First-principles data

We ran r²SCAN+rVV10 on Ba6IrO2 (space group #12) and found that its Fermi-level density of states is 0.44 per eV per atom and its bare electronic specific heat coefficient γ is 9.45 mJ/(mol K²).
When Y2MnNi2 (space group #71) is calculated with r²SCAN + spin-orbit coupling, the magnetocrystalline anisotropy constant is 0.30 MJ/m³ and the magnetic anisotropy energy (MAE) is 0.18 meV per magnetic atom.
When recoil-free γ-ray resonance absorption by gold-197 in TaAuAl (space group #107) is calculated with r2SCAN, the electric quadrupole splitting at the gold nucleus is -0.71 mm/s, the electric field gradient Vzz at Au is -6.72 ×10²¹ V/m² and the EFG asymmetry (Au) is 0.00.
As measured, MgTiO3 (R-3) has a band gap of 3.7 eV (298 K). When ilmenite MgTiO3 (geometry: r2SCAN) is calculated with G0W0@r²SCAN, the calculated VBM–CBM gap is 5.73 eV.
We ran r²SCAN + spin-orbit coupling on Ca2NbVO6 (space group P-1) and found that its magnetocrystalline anisotropy constant is 0.0003 MJ/m³ and its magnetic anisotropy energy (MAE) is 0.0002 meV per magnetic atom.
When Cs3Ge2H4 (space group #15) is calculated with r²SCAN+rVV10, the average volume per atom is 32.8 Å³ per atom.
We ran r²SCAN + spin-orbit coupling on K3MnIn3Br8 (space group #166) and found that its Mn orbital magnetic moment (spin quantization axis along c) is 0.012 μB and its μ_orb of Mn (spins ∥ a) is 0.013 μB.
When free holes in Ba2BiScO6 (space group #225) is calculated with HSE06 + spin-orbit coupling, the absolute Seebeck coefficient S(T = 900 K) at doping level N = 1e+18 cm⁻³ is 859 uV/K, the absolute Seebeck coefficient S(T = 900 K) at doping level N = 1e+19 cm⁻³ is 660 uV/K, the absolute Seebeck coefficient S(T = 900 K) at doping level N = 1e+20 cm⁻³ is 462 uV/K and the absolute Seebeck coefficient S(T = 900 K) at doping level N = 1e+21 cm⁻³ is 266 uV/K.
We ran r2SCAN on Cs2PdHg2H4 (space group #139) and found that its electric field gradient Vzz at Hg is -44.8 ×10²¹ V/m² and its EFG asymmetry (Hg) is 0.00.
We ran r²SCAN+rVV10 on Ba2TaO4 (space group #12) and found that its number of electrons in occupied 5p states per Ba atom is 5.9, its occupied Ba 5p band centre relative to EF is -14.80 eV, its number of electrons in occupied 5d states per Ta atom is 2.5, its occupied Ta 5d band centre relative to EF is -7.05 eV, its number of electrons in occupied 2p states per O atom is 5.0 and its occupied O 2p band centre relative to EF is -5.73 eV.
When Ca_{Nb} in Ca4Nb2O9 (space group #14) (site 4e, (x, y, z) = (0.33, 0.51, 0.16), μ limit with the lowest defect E_form) is calculated with r²SCAN with HSE06 band edges, the ΔHf (EF = E_VBM + Eg/2) is 2.54 eV.
When Mn2Cu4InSn (space group #166) is calculated with r²SCAN + spin-orbit coupling, the Mn orbital magnetic moment (spin quantization axis along c) is 0.012 μB and the μ_orb of Mn (spins ∥ a) is 0.012 μB.
When recoil-free γ-ray resonance absorption by gold-197 in PdAu2 (space group #139) is calculated with r2SCAN, the electric quadrupole splitting at the gold nucleus is -0.05 mm/s, the electric field gradient Vzz at Au is -0.47 ×10²¹ V/m² and the EFG asymmetry (Au) is 0.00.
When Ca2Pt4Zn3Ga (space group #115) is calculated with r2SCAN, the absolute value of eQV_zz/h at the gallium nucleus is 0.312 MHz and the maximum gallium nuclear quadrupole resonance (NQR) frequency is 0.156 MHz.
When Si on Al's site in CuCdAlTe3 (space group Cm) is calculated with HSE06, the E(+1/0) - E_VBM is 0.96 eV, the donor ionization energy (+1/0) is 0.55 eV, the acceptor ionization energy (0/−1) is 0.98 eV and the E_CBM - E(0/−1) is 0.53 eV.
When recoil-free γ-ray resonance absorption by iridium-193 in IrPd2Sn4 (space group #166) is calculated with r2SCAN, the electric quadrupole splitting at the iridium nucleus is -2.91 mm/s, the electric field gradient Vzz at Ir is -18.9 ×10²¹ V/m² and the EFG asymmetry (Ir) is 0.00.